DFT results

GGA-PBEsol predicts that TaV₃Co₂ [Fmm2, #42] has a mean density of states in a window of roughly ±0.4 eV centred on E_F of 1.129 states/eV per atom, a highest zone-center phonon frequency of the computed cell of 373.8 cm^-1 and a mixing energy relative to Ta₂Co and V₂Co in the I4/mcm structure of 28.14 meV atom⁻¹.

HSE predicts that a (112̄0) slab of Mg₂Cd₃SeTe₄ [R3m, #160] (9.0 Å slab) has an electron affinity χ of 3.6 eV.

BLYP predicts that ordered Ta₁.₅Nb₀.₅O₅ [Pm, #6] has a V/N of 18 A^3/atom.

GGA-PBEsol predicts that a (101̄1) slab of Ag₃CuIn₃ [P6₃/mmc, #194] (7.6 Å slab) has a mean density of states in a window of roughly ±0.2 eV centred on E_F of 0.430 states/eV per atom.